First-principles data

Calculations on ZrFe6Ge4 (R-3m) with r2SCAN yield a density of 7.92 g/cm³, an energy above competing phases of 4 meV/atom, a cohesive energy of 4.69 eV/atom and a states at Fermi level of 0.35 per eV per atom.
Calculations on Pd(001) on top of KCl(110) (rock salt structure) with r2SCAN+rVV10 with HSE06 band edges yield an electron barrier of 2.78 eV.
With r2SCAN+rVV10 with HSE06 band edges, we obtain for the half-Heusler LiZnN(110)/tetragonal SnO2(110) heterojunction a valence offset (film less substrate) of 2.84 eV and a conduction offset (film less substrate) of 1.89 eV.
With r2SCAN+rVV10 with HSE06 band edges, we obtain for F-43m CdS(100) on I4mm Pb2ZrTiO6(110) [perovskite (100)] a valence offset (film less substrate) of -0.248 eV.
Calculations on BaZnAsF (P4/nmm) with HSE06 (remark: or more) yield a hole mass in HSE06, in the heaviest direction of 50 mₑ.
Calculations on WC-type MoP(10-10)/bcc W(100) with r2SCAN+rVV10 yield a work of separation of 6.02 J/m², a shortest distance across of 2.42 Å and a contact potential of 1.18 eV.
Calculations on bcc Li(100)/cubic HfRu(110) with r2SCAN+rVV10 yield a work of separation of 2.11 J/m², a shortest distance across of 2.64 Å and a contact potential of -1.46 eV.
With r2SCAN with HSE06 band edges, we obtain for the HfB2/InAlAs2(001) interface (remark: this method failed a lab check: a barrier's change between two contacts on one III–V crystal; this method failed a lab check: a barrier's change between two nitrides or other such compounds on Si or Ge) an electron barrier of 0.520 eV and a hole barrier of 0.840 eV.
With a dielectric-dependent hybrid+SOC, we obtain for a PbSn0.75Ti0.25O3/PbHfO3 heterostructure, (001) orientation, at the in-plane lattice constant of BaHf0.5Ti0.5O3 (remark: this method failed a lab check: barrier for electrons) an electron barrier from the first layer into the second of 0.471 eV.
Calculations on P63/mmc Ti2AlC(0001) on Pm-3m Ti3AlC(111) with r2SCAN+rVV10 yield a work of separation of 5.82 J/m², a shortest distance across of 2.13 Å and a contact potential of -0.681 eV.
With r2SCAN+rVV10, we obtain for trigonal InSiTe3(0001)/cubic Ge(111) a work of separation of 0.647 J/m², a shortest distance across of 3.39 Å and an interface dipole of -0.441 eV.
With r2SCAN+rVV10 with HSE06 band edges, we obtain for tetragonal Mo5Si3(100)/SiO2(001) [I-42d] (remark: this method failed a lab check: a barrier's change between two metals on one substrate) an electron barrier of 3.36 eV and a hole barrier of 4.47 eV.
Calculations on Pnma PtSi(101) on P-3m1 CaCd2P2(0001) with r2SCAN+rVV10 yield a shortest distance across of 2.58 Å and an interface dipole of 1.26 eV.
Calculations on the hexagonal WS2(0001)/monoclinic La2Si2O7(011) heterojunction with r2SCAN+rVV10 with HSE06 band edges yield a valence offset (film less substrate) of 0.348 eV and a conduction offset (film less substrate) of -5.10 eV.
Calculations on the Pt3Ti/amorphous Al2O3 interface with r2SCAN (remark: a learned potential made the glass; this method failed a lab check: effective work function on HfO₂) yield an effective work function of 4.88 eV.
Calculations on Fm-3m SrS(100) on Pn-3m Cu2O(111) with r2SCAN+rVV10 yield a work of separation of 1.19 J/m², a shortest distance across of 2.20 Å and an interface dipole of -1.55 eV.
With dielectric-dependent PBE0, we obtain for the amorphous Si0.7B0.3O1.85/GaN interface (remark: a learned potential made the glass) a calculated insulator gap of 10.3 eV.
With r2SCAN+rVV10, we obtain for trigonal La2O2S(01-11)/rhombohedral RbHoSe2(10-14), coincidence cell 3 a work of separation of 0.604 J/m², a shortest distance across of 2.18 Å and an interface dipole of -0.388 eV.
Calculations on the rhombohedral NaErS2(10-14)/cubic GaAs(110) heterojunction, coincidence cell 2 with r2SCAN+rVV10 with HSE06 band edges (remark: 4f levels left out) yield a valence offset (film less substrate) of -1.55 eV and a conduction offset (film less substrate) of 0.282 eV.
With r2SCAN+rVV10, we obtain for rhombohedral CrI3(0001)/A-type Nd2O3(0001) a work of separation of 0.359 J/m², a shortest distance across of 3.75 Å and an interface dipole of -0.381 eV.
With r2SCAN, we obtain for TiSi2 on InAlAs2(110) an interface energy of 1.41 J/m².
Calculations on tetragonal Ti5Se4(110)/cubic TaN(100) with r2SCAN+rVV10 yield a work of separation of 1.27 J/m², a shortest distance across of 2.01 Å and a contact potential of 0.520 eV.
Calculations on Mg2InSbO6 (R3) with G0W0 with the Bethe-Salpeter equation (from r2SCAN) yield an energy of the lowest direct exciton by G0W0 and the Bethe-Salpeter equation of 4.56 eV and a calculated binding energy of the exciton that the optical gap counts of 0.34 eV.
With r2SCAN+rVV10, we obtain for Pbam PbZrO3(100) on Fd-3m MgAl2O4(110), fit 2 a work of separation of 0.985 J/m², a shortest distance across of 1.77 Å and an interface dipole of -0.269 eV.
With r2SCAN+rVV10, we obtain for NiAl(110) on top of LaAlO3(10−10) (rhombohedral perovskite structure) a spacing of 1.74 Å.
Calculations on the chalcopyrite AgAlTe2(101)/orthorhombic Ca3SiO(100) heterojunction with r2SCAN+rVV10 with HSE06 band edges yield a valence offset (film less substrate) of -1.09 eV and a conduction offset (film less substrate) of 0.320 eV.
With r2SCAN, we obtain for Ti on amorphous HfO2 (remark: a learned potential made the glass; this method failed a lab check: effective work function on HfO₂) an effective work function of 3.54 eV.
With r2SCAN+rVV10 with HSE06 band edges, we obtain for fcc Cu(100)/orthorhombic AlGaN2(010) [wurtzite (10-10)] (remark: this method failed a lab check: a barrier's change between two metals on one substrate) an electron barrier of 2.19 eV and a hole barrier of 2.20 eV.
Calculations on rhombohedral CdAlBiTe (No. 160) with r2SCAN yield a magnetic moment of 0.00 μB/atom.
With r2SCAN+rVV10 with HSE06 band edges, we obtain for BN on MgAl2Se4 an electron barrier from the lower sheet into the upper of 2.17 eV.
With r2SCAN+rVV10, we obtain for cubic RuAl(110)/spinel Mg2GeO4(110) (remark: this method failed a lab check: work of separation) a work of separation of 1.83 J/m².
With r2SCAN+rVV10, we obtain for Fm-3m TiN(100) on I4/mmm Ca4Sb2O(001) a shortest distance across of 2.67 Å and an interface dipole of -0.157 eV.